{"formula": "gaseous CoCp(CO)(SMe2)⁺", "case": "doublet, cation of: carbonyl(cyclopentadienyl)(dimethyl sulfide)cobalt", "xc": "ωB97X-D3(BJ)", "net Hirshfeld charge on the Co atom [e]": 0.13, "Hirshfeld charge on the Cp ligand [e]": 0.30, "q_Hirshfeld(CO) [e]": 0.14, "Hirshfeld charge on the dimethyl sulfide ligand [e]": 0.43, "integrated spin density on the Co atom (Hirshfeld partitioning)": 0.97, "sum of Hirshfeld atomic spin populations over the Cp ligand": 0.01}
{"formula": "gaseous CoCp(C2Me2)⁺", "case": "quartet, cation of: (2-butyne)(cyclopentadienyl)cobalt", "xc": "ωB97X-D3(BJ)", "net Hirshfeld charge on the Co atom [e]": 0.41, "Hirshfeld charge on the Cp ligand [e]": 0.19, "Hirshfeld charge on the 2-butyne ligand [e]": 0.39, "integrated spin density on the Co atom (Hirshfeld partitioning)": 2.52, "sum of Hirshfeld atomic spin populations over the Cp ligand": 0.40, "Hirshfeld spin population on the 2-butyne ligand": 0.08}